Simulation summary

Q: What does r2SCAN ΔSCF give for a Ga atom (neighbours O at 1.87, 1.88, 1.99 and 2.00 Å; H at 1.63 Å; nearest metal Ga at 2.89 Å; 1.63 Å from the defect) at an O vacancy holding one H (charge -1; as H on metal; the missing O was bonded to 2 Ga and 1 Zn; nearest metals Zn at 1.8 Å, Ga at 1.8 Å, Ga at 2.4 Å, Ga at 3.0 Å and Ga at 3.2 Å) in amorphous Ga-Zn oxide (Ga:Zn = 2:1) (remark: not checked against measurements; a learned potential made the glass; it may ionize in a larger cell; metals trap two of the electrons; without the cell's charged background, about 0.2 eV higher per unit of positive charge)?
A: The core-level Ga 2p binding-energy shift (relative to its element's mean in the defect-free film) is -0.15 eV.

Task: estimate the LAK ΔSCF on r2SCAN geometries result for a Ga atom (with a share of the trapped electrons; neighbours O at 1.87, 1.99, 2.02 and 2.02 Å; nearest metal In at 2.96 Å; 1.79 Å from the defect) at an O vacancy (charge 0; the missing O was bonded to 3 In and 1 Ga; nearest metals Ga at 1.8 Å, In at 2.0 Å, In at 2.0 Å, In at 2.8 Å and In at 3.6 Å) in indium gallium oxide (amorphous, 1 In per 2 Ga) (remark: not checked against measurements; a learned potential made the glass).
Answer: core-level Ga 2p binding-energy shift (relative to its element's mean in the defect-free film) -0.06 eV

Q: What does LAK ΔSCF on r2SCAN geometries give for a Ga atom (with a share of the trapped electrons; neighbours O at 1.90, 1.90 and 1.92 Å; nearest metal Zn at 2.34 Å; 1.37 Å from the defect) at an O vacancy (charge 0; the missing O was bonded to 2 Ga and 1 Zn; nearest metals Ga at 1.4 Å, Zn at 1.9 Å, Ga at 2.0 Å, Ga at 3.3 Å and Ga at 3.4 Å) in amorphous Ga-Zn oxide (Ga:Zn = 1:1) (remark: not checked against measurements; a learned potential made the glass)?
A: The core-level Ga 2p binding-energy shift (relative to its element's mean in the defect-free film) is -1.00 eV.